First-principles data

Crystal, Symmetry, Functional, Average Bader charge of N [e], Average Bader charge of H [e], Average Bader charge of Pb [e], Average Bader charge of C [e], Average Bader charge of Br [e]
C8H20Br4N2Pb, #14, r2SCAN+rVV10, -1.14, 0.16, 1.19, 0.07, -0.68